DFT results

At the B2GP-PLYP-D3(BJ)//ωB97X-D3(BJ) level, gaseous F3NO (name: trifluoramine oxide) (remark: not checked against measurements) shows a vertical ionization energy of 14.42 eV and an adiabatic ionization energy (the cation is in loosely held pieces) of 12.46 eV. According to r2SCAN+rVV10, the reaction B2H6 → H* + B2H5* (dissociative adsorption) on clean (110) surface of W (1.13 nm² surface cell) (remark: this method missed its lab check on barriers; a higher saddle may lie on the way; a lower path may exist; other bonds change too; the saddle covers only a later part of the step) has an activation barrier (from the start of the path) of 0.03 eV, a transition-state energy (relative to the separated reactants) of -1.56 eV and a reverse barrier of 0.83 eV. At the r2SCAN+rVV10 level, GeCl4 adsorbed on bare Si(100), with buckled dimers (p(2×2)) (coverage 0.85 per nm², intact) (remark: at best metastable, as a reacted form is lower in r2SCAN+rVV10) shows a net Bader charge on the adsorbate of -0.04 e and a vacuum level shift on adsorption of -0.25 eV. At the r2SCAN-D4/SMD//B3LYP-D4 with 12 explicit outer waters level, the stepwise complex formation reaction [VF(H2O)5]²⁺ + F⁻ ⇌ [VF2(H2O)4]⁺ + H2O in aqueous medium (remark: the same calculation in ωB97M-V/SMD missed its lab check; the method's mean absolute error on like measurements is 1.9 log units) shows a log10 of the binding constant at 25 °C of 6.0. According to HSE06 + Boltzmann transport with a constant mean free path, CaNi2Si2 (space group I4/mmm, no. 139) (cell and coordinates from the r²SCAN meta-GGA) (remark: the same calculation in r2SCAN missed its lab check) has an apparent carrier density from the size of the mean Hall coefficient at 295 K of 13.9 ×10²² cm⁻³ and a Hall mobility at 295 K per nm of mean free path of 0.479 cm²/(V s). At the HSE06 on r2SCAN geometries level, a Zn atom (neighbours O at 1.95, 2.01, 2.05 and 2.26 Å; nearest metal Ga at 2.81 Å; 1.78 Å from the defect) at an O vacancy (charge +1; the missing O was bonded to 2 Ga and 1 Zn; nearest metals Zn at 1.8 Å, Ga at 1.8 Å, Ga at 2.3 Å, Zn at 3.5 Å and In at 3.6 Å) in amorphous multicomponent oxide with In, Ga and Zn cations in a mole ratio of 1:4:1 (remark: a learned potential made the glass; this form is never the stable one in HSE06) shows a net s spin on the atom (in its PAW sphere) of 0.037 electrons, a net p spin on the atom (in its PAW sphere) of 0.045 electrons and a net d spin on the atom (in its PAW sphere) of 0.015 electrons. According to optB88-vdW//rev-vdW-DF2, the surface reaction SiI2OCH(CH2N(CH3)2)(CH3)(ads) → SiIOCH(CH2N(CH3)2)(CH3)(ads) + I(ads) on δ-Ni2Si(100) (Ni termination, b < a < c setting) (remark: the same calculation in rev-vdW-DF2 missed its lab check) has an activation barrier from the adsorbed reactant of 0.12 eV. At the r2SCAN on r2SCAN+rVV10 geometries level, a surface O atom (bonded to 3 Al; 3.0 Å below the adsorbate-free surface's top heavy atom) beside reacted SiMe3Cl (split into C3H9Si (on O) and Cl (with no bond to the surface)) on non-crystalline Al2O3 carrying 7.2 OH per nm² of surface (coverage = 0.90/nm2) (remark: one small patch, and a learned potential made the glass; the surface is metastable, as it has a lower form; other products may be lower) shows a Bader charge of O (ground state) of -1.66 e and a Bader charge of O (with the core hole, counting its charge) of -0.93 e. At the LC-ωPBE-D3(BJ)/SMD//B3LYP-D4 level, the aqueous Ge(OH)2F-OSiH3 + HCl reaction (Ge–O cleavage, SiGe oxide cluster model) (3 extra explicit H2O, [preassociated etchant] = 1 M, associative mechanism) (remark: this method missed its lab check; the change with temperature is unreliable) shows a log10 of the Eyring rate per bond in s⁻¹ (80 °C, 1 mol/L of preassociated etchant) of 6.6. According to LAK on r2SCAN geometries, an In atom (bonded to 5 O at 2.07 to 2.37 Å) in low-density non-crystalline InGaZnO4 (mass density 4.75 g/cm³) (quenched sample no. 5, free of defects) (remark: such values missed their lab check, which had only other elements; a learned potential made the glass) has a quadrupole coupling C_Q of ¹¹⁵In of 247 MHz. At the LDA level, wurtzite GaN with 25% Sc on the cation sublattice ((0001) film, +1% biaxial strain, one Ga36Sc12N48 SQS) (remark: not checked against measurements) shows a lattice constant a of 3.271 Å and a lattice constant c of 5.099 Å. At the r²SCAN level, a pair made of hydrogen at an interstitial site and hydrogen at an interstitial site in cubic BAs (space group F-43m, no. 216) (charge 0, C3v symmetry, local vibrational mode: the 5th highest of 6, a bend or wag of H across its bonds to As and B, 2-fold degenerate, in a phonon gap) (remark: its lab check passed, but had no case like this; the cell may be too small) shows an isotope shift of the harmonic wavenumber (D in place of H at both of the defect's H) of -128.7 cm-1 and a harmonic H/D wavenumber ratio (D in place of H at both of the defect's H) of 1.293. According to HSE06, interstitial Ru in diamond-cubic Ge (space group Fd-3m) (remark: an unsure finite-size correction; a lower state may be missing; spin-orbit coupling matters here, and is left out; less sure for a partly filled d or f shell; a charge may not be stable; this method missed its lab check) has a transition level above valence band (+1/0) of 0.32 eV, a transition level below conduction band (+1/0) of 0.44 eV, a transition level above valence band (0/-1) of 0.37 eV and a transition level below conduction band (0/-1) of 0.38 eV. At the transition-state theory on HSE06-D3(BJ)//r2SCAN+rVV10 level, Mo(C6H6)2 adsorbed on a full inhibitor layer of bis(dimethylamino)dimethylsilane (bound by SiMe2(NMe2)2 + H* → SiC4H12N* + C2H7N; 2.1 per nm²), less one molecule per cell, on non-crystalline SiO2 with 4.1 surface OH groups per square nanometer (in-plane cell area 1.45 nm², pressure of the gas 10 Pa) (remark: not checked against measurements; a structure isn't fully relaxed; one patch of a glass that a learned potential made; the reference layer relaxed to a lower form; the slab has a lower form; with estimated vibrations) shows a log10 of the equilibrium fractional coverage by the intact molecule, ignoring reactions (250 °C) of -5.7. According to r2SCAN+rVV10, bis(ethylcyclopentadienyl)ruthenium adsorbed on amorphous Si2N2O surface terminated with 1.7 NH2, 3.4 OH and 3.4 NH groups per nm² (1.18 nm² supercell) (remark: not checked against measurements; one patch of a glass that a learned potential made; the slab has a lower form) has a molecular adsorption energy (negative if bound) of -0.97 eV. At the PBE0-D3(BJ)/SMD//B3LYP-D4 level, the aqueous oxidation of the Si-H bond of Si(SiH3)(OH)2-H (a cluster model of silicon) by H2O2 (3 further explicit waters, etchant at 1 mol/L, multistep oxidation) (remark: this method missed its lab check) shows a Gibbs energy barrier at 25 °C (largest rise from the reactants or any minimum reached first) of 99.7 kJ/mol and a log10 of the Eyring rate per bond in s⁻¹ (25 °C, 1 mol/L of etchant) of -4.7. According to rev-vdW-DF2, the reaction Mo((CH3)3CN)(N(CH3)2)2* → Mo(N(CH3)2)2* + (CH3)3CN* on Si-terminated tetragonal MoSi2(112) (remark: this method puts whole depositions too far uphill) has a reaction energy (each species adsorbed separately) of -0.84 eV. According to r²SCAN, a copper substitutional on hafnium in monoclinic HfO2 (space group P21/c, no. 14) (total magnetic moment 1 μB for q = -2 and 0 μB for q = -3) (remark: such energies were too low in their lab check) has a vertical emission energy if radiative (electron capture at charge -2) of 0.15 eV and a vertical photoionization energy (electron release from charge -3) of 2.13 eV. According to r2SCAN ΔSCF on r2SCAN+rVV10 geometries, a C atom (in C14H17Ru; bonded to H, 2 C and Ru, and to Ru of the surface) of reacted Ru(EtCp)2 (split into C14H17Ru (on Al and Ru) and H (on Ru)) on clean RuAl(110) (coverage = 1.00/nm2) (remark: not checked against measurements; other products may be lower) has a core-level C 1s binding-energy shift (relative to C bonded to H, 2 C and Ru in gaseous Ru(EtCp)2, 1.43, 1.43 and 2.18 Å from its heavy neighbours, after adding the adsorbate-free surface's work function) of -0.61 eV, an initial-state part of the C 1s shift (relative to C bonded to H, 2 C and Ru in gaseous Ru(EtCp)2, 1.43, 1.43 and 2.18 Å from its heavy neighbours, after adding the adsorbate-free surface's work function) of 1.91 eV and a final-state (screening) part of the C 1s shift (relative to C bonded to H, 2 C and Ru in gaseous Ru(EtCp)2, 1.43, 1.43 and 2.18 Å from its heavy neighbours, after adding the adsorbate-free surface's work function) of -2.52 eV. At the r2SCAN ΔSCF level, Sr on Ga's site in beta-Ga2O3 (space group C2/m) (charge -1, on the Ga site with 6 O at 1.94 to 2.07 Å, atom: Ga with 4 O at 1.78 to 1.86 Å, 3.4 Å from the defect) (remark: such values missed their lab check, which had only other elements) shows a core-level Ga 2p binding-energy shift (relative to the same site in the perfect crystal) of -0.50 eV, a core-level Ga 2p binding-energy shift (relative to the mean over Ga's sites in the perfect crystal) of -0.45 eV, an initial-state part of the Ga 2p shift (relative to the same site in the perfect crystal) of -0.49 eV and a final-state (screening) part of the Ga 2p shift (relative to the same site in the perfect crystal) of -0.01 eV. At the HSE06 level, a pair made of hydrogen at an interstitial site and a phosphorus substitutional on nitrogen in GaN (charge 0, spin 1/2, about Cs symmetry, nucleus: N with 4 Ga at 1.94 to 1.96 Å, 4.93 Å from the atom with the most spin) (remark: this charge is never the stable one) shows a net p spin on the atom (in its PAW sphere) of 0.024 electrons. At the transition-state theory on optB88-vdW//r2SCAN+rVV10 (no better than guessing on published processes) level, the initial uptake of (cyclopentadienyl)tris(dimethylamido)hafnium after the inhibitor hexafluoroacetylacetone (enol) (100 Pa; a full layer wherever it stays) on bare tungsten(110) versus amorphous SiO2, OH coverage 4.1 nm⁻² (under 10 Pa of precursor) (remark: r2SCAN+rVV10 missed its lab check on sticking probabilities; first steps on ideal surfaces, not a film's selectivity; one patch of a glass that a learned potential made; the slab has a lower form; this approach missed its lab check on selectivity; uptake on W(110) is rough) shows a log10 of the uptake rate on W(110) over that on SiO2 (150 °C) of -3.1, a log10 of the uptake rate on W(110) over that on SiO2 (250 °C) of -4.6 and a log10 of the uptake rate on W(110) over that on SiO2 (350 °C) of -5.6. According to scalar-relativistic r2SCAN, an isolated pair of neutral Co and Sb atoms (lowest electronic state found) has a highest occupied orbital energy (1.3 Å apart) of -4.50 eV, a highest occupied orbital energy (1.4 Å apart) of -4.22 eV, a highest occupied orbital energy (1.5 Å apart) of -4.70 eV, a highest occupied orbital energy (1.6 Å apart) of -4.78 eV, a highest occupied orbital energy (1.8 Å apart) of -4.71 eV and a highest occupied orbital energy (2 Å apart) of -4.74 eV. At the transition-state theory on r2SCAN+rVV10 level, the reaction [CH3O3S]* + MoO2Cl2 → Cl* + [CH3O3S]MoO2Cl at a full inhibitor layer of methanesulfonic acid (bound by MeSO3H + NH2* → CH3SO3* + NH3; 3.4 per nm²) on a-Si3N4 with 4.3 NH2/nm² and 4.3 NH/nm² (in-plane cell area 1.16 nm², pressure of the gas 10 Pa) (remark: not checked against measurements; from a constrained structure, not a true saddle; its edge-sharing tetrahedra may be unusually reactive; one patch of a glass that a learned potential made; the slab has a lower form; with estimated vibrations) shows a log10 of the prefactor of the reaction from the adsorbed state in s⁻¹ (400 °C) of 13.2 and a log10 of the rate constant of the reaction from the adsorbed state in s⁻¹ (400 °C) of -5.4. According to ωB97X-D3(BJ), gaseous MoH2Cl2 (name: dichlorodihydridomolybdenum) has a Hirshfeld charge on the Mo atom of 0.56 e, a Hirshfeld charge on each H atom of -0.11 e, a Hirshfeld charge on each Cl atom of -0.17 e, a Hirshfeld spin population on the Mo atom of 1.76, a Hirshfeld spin population on each H atom of 0.01 and a Hirshfeld spin population on each Cl atom of 0.11. At the r2SCAN with HSE06 band edges level, oxygen at an interstitial site in rutile MgF2 (remark: a lower state may be missing; the host's gap may be too narrow) shows a transition level above valence band (+1/0) of 1.61 eV, a transition level below conduction band (+1/0) of 7.85 eV, a transition level above valence band (0/-1) of 4.67 eV and a transition level below conduction band (0/-1) of 4.80 eV. At the r²SCAN level, In substituting for Au at the unstable stacking fault for 1/6[11-2] slip on (111) in Au (space group Fm-3m, no. 225) shows a Bader charge of In (on the site nearest the fault plane) of 0.96 e, a distance from In to its nearest atom (on the site nearest the fault plane) of 2.861 Å, a Bader charge of In (far from the fault) of 0.98 e, a distance from In to its nearest atom (far from the fault) of 2.922 Å and a relaxation volume (far from the fault) of 3.1 Å³. According to ωB97X-D3(BJ), gaseous SiMe2I⁻ (singlet, anion of: iododimethylsilicon) has a Hirshfeld charge on the Si atom of -0.12 e, a Hirshfeld charge on each methyl ligand of -0.25 e and a Hirshfeld charge on the I atom of -0.39 e. According to r2SCAN+rVV10, wurtzite ZnO, 180° domain wall, (11-20) wall plane (armchair inversion domain boundary, +5% biaxial strain perpendicular to the c axis) (remark: not checked against measurements) has a wall energy of 129.5 mJ/m², a barrier for the whole wall to move one step of 47.6 mJ/m², a field that removes the barrier for the whole wall to move at 0 K of 6.5 MV/cm and a change in polarization across the wall of 122.4 μC/cm². At the scalar-relativistic r2SCAN level, a pair of neutral Kr and Ba atoms in vacuum (lowest-energy state found, separate α and β spatial orbitals) shows an expectation value of S² (1.4 Å apart) of 2.39, an expectation value of S² (1.5 Å apart) of 2.00, an expectation value of S² (1.6 Å apart) of 2.00, an expectation value of S² (1.8 Å apart) of 0.00, an expectation value of S² (2 Å apart) of 0.00 and an expectation value of S² (2.2 Å apart) of 0.00. According to HSE06, an O vacancy near the interface in HfO2/SiO2/Si(110) (SiO2 side of interface 1 between the upper Si(110) surface and amorphous SiO2, depth 2.5 Å, site coordinated to 2 Si) (remark: one site in one model; shallow levels aren't counted) has a stable charge across the gap of Si of 0.00 e. According to DD-RSH-CAM, interstitial Co in 2H-MoS2 (space group P63/mmc) has a distance from the Co atom to its nearest neighbour, S (charge +2) of 2.21 Å, a distance from the Co atom to its nearest neighbour, S (charge +1) of 2.17 Å, a distance from the Co atom to its nearest neighbour, S (charge 0) of 2.18 Å and a distance from the Co atom to its nearest neighbour, S (charge -1) of 2.22 Å.